DFT results

compound, space group, case, functional, remark, result
glassy MgSiO₃, -, "reaction Si-O + HF → Si-F + H-O of one molecule with one Si-O bond, lowest of all such bonds tested", r2SCAN on r2SCAN+rVV10 geometries, "barely checked against measurements; a learned potential made the glass; probably about 0.2 eV too low, to judge by coupled cluster on molecules; the search is unsure in glasses with a metal; the molecule may have easier ways to react; the attacked bond doesn't fully break", transition-state energy relative to the gas-phase molecule and pristine glass -0.15 eV
"O_i in a melt-quenched a-InGaZnO₄ model, dT/dt = -3 K/ps during the quench", -, "at a site where it rests at charge 0 as a peroxide ion, with O bonded to Ga at 2.06 Å, In at 2.37 Å, In at 2.44 Å, and O bonded to Ga at 1.86 Å, In at 2.44 Å", DFT-HSE06, "a learned potential made the glass; not checked against measurements, and a related check on crystals missed; a single hole may be bound too weakly; one site in one model", (-2/-1) thermodynamic transition level below the conduction band edge 1.37 eV; (-2/-1) thermodynamic transition level above the valence band edge 1.20 eV
the gas-phase dissociative ionization e⁻ + RuH2(CO)3 → RuH2(CO)2⁺ (rearranged) + CO + 2 e⁻, -, -, CCSD(T)//ωB97X-D3(BJ), not checked against measurements, thermochemical threshold Eth(0 K) 9.81 eV
3R-MoS₂, #160, "As_S, 3a site, 3-fold coordinated by Mo, average neighbour distance 2.40 Å, with elemental reservoirs", DFT-HSE06, not checked against measurements, defect formation energy at mid-gap 1.25 eV; favoured charge state with the Fermi energy at the middle of the band gap -1 e; energy of formation for net charge -1 with the electron chemical potential at the VBM 1.91 eV
"Me2O adsorbed on hydroxylated α-Al2O3(0001), with 15.3 bridging OH per nm²", -, "molecular adsorbate, areal density 0.73 nm⁻²", HSE06-D3//r2SCAN+rVV10, not checked against measurements, E_ads (negative for stable adsorption) -0.53 eV
adatom on Co(0001), -, "reaction Co* + CO(g) → Co(CO)* at the added Co atom (originally bonded to 3 Co), surface unit cell of 1.31 nm²", RPBE//r2SCAN+rVV10, not checked against measurements; a state may be metastable, ΔE of ligand uptake -1.16 eV
amorphous In-Ga-Zn oxide (In:Ga:Zn = 4:2:3), -, "O atom (bonded to 3 In and 1 Zn; 3.32 Å from the defect) at interstitial H (charge -1; as H on metal; nearest metals Zn at 1.6 Å, In at 2.1 Å, In at 2.9 Å, In at 3.0 Å and In at 3.1 Å)", DFT-r2SCAN, "not checked against measurements; a learned potential made the glass; usually not the lowest form at this charge; without the cell's charged background, about 0.2 eV higher per unit of positive charge; with the core hole its sign may differ", "O 1s binding energy shift without final-state effects, relative to the O average in the defect-free film -0.18 eV; initial-state O 1s core-level binding energy shift relative to the same atom in the defect-free structure 0.04 eV"
electron-impact ion-pair formation from gas-phase BOCl giving BCl⁺ and O⁻, -, -, CCSD(T)//ωB97X-D3(BJ), not checked against measurements, thermochemical threshold Eth(0 K) 16.66 eV